- CuInP2S6-type monolayer of CuGaP2Se6 in its polar form, the polar form is taken with its dipole pointing up, doped by two symmetric gates, carriers at 300 K, atoms held fixed, steps are vacuum above minus below, each extrapolated to the plane midway between the outermost atoms: LDA (remark: not checked against measurements) out-of-plane potential step at hole sheet concentration p_s = 10×10¹³ cm⁻² 339.9 mV, out-of-plane potential step at hole sheet concentration p_s = 3×10¹³ cm⁻² 348.0 mV, out-of-plane potential step at hole sheet concentration p_s = 1×10¹³ cm⁻² 339.1 mV, potential step ΔV at zero doping 330.2 mV, potential step at an electron density of 1×10¹³ cm⁻² 324.3 mV, potential step at an electron density of 3×10¹³ cm⁻² 315.9 mV